DFT results

an optimally tuned hybrid (PBE-based, with a spin-orbit correction) predicts that ordered MgSe0.2S0.8 (R3m) has an offset of the lowest direct gap above the band gap, calculated with the optimally tuned hybrid of 0.68 eV. HSE06 predicts that TaLuCa2O6 (Pc) has a theoretical E_g of 6.2 eV. r²SCAN gives MnTe2 (Pnnm) a heat of formation of -0.4 eV per atom. In the lab, MnTe2 (cubic, Pa-3) shows a formation enthalpy of -123.4 kJ/mol (298 K). r2SCAN+rVV10 predicts that brannerite-type MgV2O6 (C2/m) has a ρ of 3.76 g/cm³, an energy relative to competing phases of -8 meV/atom and an E_coh of 5.90 eV per atom. r²SCAN predicts that Al4Zn4Mg3Cu5LiSe16(111) surface (P1) has a surface formation energy of 0.5 J/m^2. HSE06 gives LiBa2Mg2Al5N8 (P-1) a cell volume per atom of 12 Å3/atom. r²SCAN predicts that Zr2CO (P63mc) has a heat of formation of -2.0 eV per atom. r²SCAN predicts that Co15Ti8Si8 (F-43m) has a maximum local magnetic moment of 1.20 μB, a μ_0M_s of 0.41 T, an absolute value of the spin polarization at E_F of 100 % and a FM stabilisation energy against the most favourable competing order of 60 meV per magnetic atom. r²SCAN gives Cu2AgY3Se6 (P31m) a total magnetic moment per atom of 0.0 Bohr magnetons per atom. the study of adsorption in HSE06+D4 (starting from r2SCAN's structures) predicts that TiZrScAgTe6(0001) surface (P312) has a H adsorption energy (HSE06+D4) of 1.03 eV, a CO adsorption energy (HSE06+D4) of -0.71 eV and a HSE06-D4 adsorption energy of H relative to that of CO of 1.73 eV. r²SCAN gives GaCuBa (P213) a ρ of 5.84 g/cm³, an energy relative to competing phases of -11 meV/atom, an E_coh of 3.26 eV per atom and a DOS(E_F) of 0.24 per eV per atom. HSE06 predicts that Gd2Si2O7 (P21/c) has a theoretical E_g of 6.4 eV. r2SCAN+rVV10 gives a neutral Te vacancy in Ba4Bi2Te (I-42d) a vacancy-induced change in total magnetic moment of 0.00 μB. r²SCAN predicts that Ba3HfTi2N6 (P4/nmm) has a total magnetic moment per atom of 0.0 Bohr magnetons per atom. r2SCAN+rVV10 predicts that PbCs(100) surface (I41/acd) (remark: perhaps lowered by a distortion) has a surface formation energy of 0.3 J/m^2. r2SCAN+U gives TiNi7Y7LiF40 (P1) a cell volume per atom of 14 Å3/atom. r²SCAN gives Co2HfSi (Cmcm) a maximum local magnetic moment of 1.24 μB, a μ_0M_s of 0.00 T and a FM stabilisation energy against the most favourable competing order of -111 meV per magnetic atom. r2SCAN+rVV10 gives Y3KTe4(01-15) surface (R-3m) a vacuum work function of 2.9 eV. HSE06 predicts that Sb2P9 (C2/c) has a theoretical direct band gap of 1.93 eV and a theoretical fundamental gap including spin–orbit effects of 1.86 eV. r²SCAN predicts that B2 IrLu(111) surface has a vacuum work function of 3.7 eV. r²SCAN predicts that the (010) surface of MgTi3Fe2Zn (Cmmm) has a vacuum work function of 3.0 eV. BEEF-vdW gives ordered Hf0.2Ti0.8Ni3 (P4/m) a heat of formation of -0.5 eV per atom. r2SCAN+U gives AuCu16La15O48 (Cm) a G-modulus of 74 GPa and an E-modulus of 192 GPa. r²SCAN gives Cu4Ru2Ba2P5 (P4/mmm) a heat of formation of -0.7 eV per atom. r²SCAN gives TaHfAlO6 (P42nm) a heat of formation of -3.4 eV per atom. HSE06 predicts that CH4S6 (R3) has a theoretical E_g of 2.7 eV. HSE06 predicts that CsCuMgTe2 (I-4m2) has a theoretical direct band gap of 2.87 eV and a theoretical fundamental gap including spin–orbit effects of 2.55 eV. PBEsol gives Sc2Cu2O5 (Pna21) a total magnetic moment per atom of 0.0 Bohr magnetons per atom. r²SCAN predicts that Fe9Ni8Te4 (P4/m) has a maximum local magnetic moment of 2.99 μB, a μ_0M_s of 1.15 T, an absolute value of the spin polarization at E_F of 35 % and a FM stabilisation energy against the most favourable competing order of 37 meV per magnetic atom. r2SCAN+rVV10 predicts that Li31ZnO(CN2)15(OH) (Cm) has a B_0 of 52 GPa. HSE06 gives TaHfLaO6 (P312) a theoretical E_g of 6.0 eV. r²SCAN gives ThSiSe (P21/m) a B_0 of 94 GPa.